DFT results

v2-sregTM predicts that a neutral O interstitial in MgLaScIn (space group F-43m) (32-atom cell) has a mean density of states in a window of roughly ±0.4 eV centred on EF of 0.713 states/eV per atom.
HISS gives Sn₄Pd₇NiHf₄ (space group No. 215) a mean density of states in a window of roughly ±0.4 eV centred on EF of 0.263 states/eV per atom.
SevenNet-l3i5 (machine-learned potential) gives CoRhTi₄ (space group No. 123) (remark: without LO-TO splitting) a highest Γ-point phonon frequency of 274 1/cm.
MS-B86bl gives a substitutional iodine impurity at the selenium site in W₃Se₂Te₄ (space group No. 187) (sublattice concentration 1/8) (remark: doubtful: it includes the strain energy of another functional's geometry) an energy of substitution of 2.06 eV.
MACE-MPA-0 (machine-learned potential) gives Te substituting for Se in Ni3In2Se2 (space group R-3m) (1 in 8) an energy of substitution of 0.65 eV.
r2SCAN+D3(BJ) gives a neutral Ti-on-Nb antisite (next to 1 C and 5 N) in Ti3Nb2CN4 (space group I4mm) (50-atom cell, from the pure elements) a ΔEf of -1.61 eV.
DFT-PBEsol gives Y2Au2Zn2Hg (space group C2/m) a calculated E_gap of 0.00 eV.
DFT-PBEsol gives Ta₂TiSi₂(100) surface (space group No. 127) (t_film = 6.6 Å) a mean density of states in a window of roughly ±0.2 eV centred on EF of 1.087 states/eV per atom.
hybrid DFT (HSE06) predicts that Sn₂Cu₃Pd₄ (space group No. 12) has a volume of 15.1 Å³/atom.
MS1 gives a neutral gallium monovacancy (4-fold site) in Ga₃InAu₄Sr₂ (space group No. 115) (supercell size: 30 atoms) a mean density of states in a window of roughly ±0.4 eV centred on EF of 0.442 states/eV per atom.
PET-MAD-S 1.6 (machine-learned potential) gives Hf3Zr3GaBi2 (space group P-62m) a polycrystalline shear modulus in the Voigt-Reuss-Hill approximation of 50.49 GPa, a Young's modulus E in the Hill approximation of 129.9 GPa, a c11 of 170.7 GPa, a c12 of 71.79 GPa, a c13 of 72.53 GPa and a c33 of 140.0 GPa.
hybrid DFT (HSE06) predicts that Ni₅Pd₂Pt₂ (space group No. 12) has a mean density of states in a window of roughly ±0.2 eV centred on EF of 0.298 states/eV per atom, a degree of spin polarisation around EF of -29.68 % and a maximum atom-resolved spin moment of 1.282 μB.
SOGGA11 predicts that MoNbTa₂Te₈ (space group No. 44) has a mean density of states in a window of roughly ±0.4 eV centred on EF of 0.640 states/eV per atom.
DFT (r2SCAN) gives a substitutional tin impurity at the bismuth site (site 1 of 2) in Bi₂AuAs (space group No. 160) (doped with 12.5% tin) a length of lattice vector a of 4.000 Å, a lattice constant c of 22.48 Å, an average distance from the dopant site to its 6 nearest neighbors of 2.910 Å and a change in cell volume per atom of -1.310 %.
HISS gives ZnHg₂O₃ (space group No. 36) a calculated minimum vertical band gap of 0.701 eV.
MS0 gives a substitutional lead impurity at the hafnium site (14-fold site) in AlHf₃N (space group No. 63) (sublattice concentration 1/18) a mean density of states in a window of roughly ±0.4 eV centred on EF of 0.523 states/eV per atom.
DFT-PBEsol gives Al₂ZnPtY (space group No. 107) a volume of 18.2 Å³/atom.
DFT (r2SCAN) gives the (10-10) surface of Be2Ru (space group P63/mmc) (7.5 Å film) a mean density of states in a window of roughly ±0.2 eV centred on EF of 0.671 states/eV per atom.
optB88-vdW predicts that HfLa₄As₅(100) surface (space group No. 79) (t_film = 14.1 Å) has a calculated E_gap of 0.00 eV.
DFT (LDA) gives the (11-20) surface of Ga3AlN2P2 (space group R3m) (7.0 Å film) an IP of 5.48 eV.
MS1 gives a neutral tellurium monovacancy (site 3 of 3) in W₃NbS₅Te₃ (space group No. 156) (36-atom host supercell, chemical potentials taken from the elemental phases) (remark: doubtful: it includes the strain energy of another functional's geometry) a ΔEf of 1.17 eV.
DFT (r2SCAN) predicts that a neutral nitrogen monovacancy (site 1 of 2) in Al₂Hf₈C₃N₃ (space group No. 164) (48-atom host supercell, chemical potentials taken from the elemental phases) (remark: doubtful) has a ΔEf of 3.67 eV.
r2SCAN+rVV10 predicts that a substitutional magnesium impurity at the titanium site in corundum-type dititanium trioxide (sublattice concentration 1/16) has a mean density of states in a window of roughly ±0.4 eV centred on EF of 0.416 states/eV per atom.
revTPSS gives Ag₂BaGeS₄ (space group No. 121) (remark: doubtful: it includes the strain energy of another functional's geometry) an E_f of -0.76 eV per atom.